First-principles data

Task: estimate the r²SCAN result for hexagonal Sr3PdIn3Sn2 (space group P-62m).
Answer: real part of the dielectric constant at a wavelength of 633 nm -6.7 and ε_2 at 633 nm 21

Task: estimate the r²SCAN result for monoclinic LaRhSi2 (space group P21/m).
Answer: real part of the dielectric constant at a wavelength of 633 nm 4.7 and ε_2 at 633 nm 16

Task: estimate the r2SCAN+rVV10 result for NbTeSe (space group P3m1).
Answer: real part of the dielectric constant at a wavelength of 633 nm 3.0 and ε_2 at 633 nm 7.1

Q: What does r²SCAN give for Ta3W13 (space group Amm2)?
A: The real part of the dielectric constant at a wavelength of 633 nm is -0.94 and the ε_2 at 633 nm is 25.

Task: estimate the r²SCAN result for orthorhombic CaIn2Ga4 (space group Cmcm).
Answer: real part of the dielectric constant at a wavelength of 633 nm -4.7 and ε_2 at 633 nm 39

Task: estimate the r²SCAN result for TiV2 (space group I4/mmm).
Answer: real part of the dielectric constant at a wavelength of 633 nm 4.7 and ε_2 at 633 nm 19

Task: estimate the r2SCAN+rVV10 result for orthorhombic Sr3TlBi2 (space group Immm).
Answer: real part of the dielectric constant at a wavelength of 633 nm 7.1 and ε_2 at 633 nm 25

Q: What does r²SCAN give for hexagonal Ti3Pt2Ga3 (space group P-62m)?
A: The real part of the dielectric constant at a wavelength of 633 nm is -2.6 and the ε_2 at 633 nm is 24.

Q: What does r²SCAN give for hexagonal Ti2Ta3Ru (space group P63/mmc)?
A: The real part of the dielectric constant at a wavelength of 633 nm is -9.4 and the ε_2 at 633 nm is 25.

Q: What does r²SCAN give for trigonal ZnNb6Te8 (space group P-3)?
A: The real part of the dielectric constant at a wavelength of 633 nm is 9.2 and the ε_2 at 633 nm is 20.

Task: estimate the r²SCAN result for rhombohedral MgHf3Ni8 (space group R3m).
Answer: real part of the dielectric constant at a wavelength of 633 nm -9.7 and ε_2 at 633 nm 24

Task: estimate the r²SCAN result for tetragonal SmZn2Al2 (space group I4/mmm).
Answer: real part of the dielectric constant at a wavelength of 633 nm 0.49 and ε_2 at 633 nm 25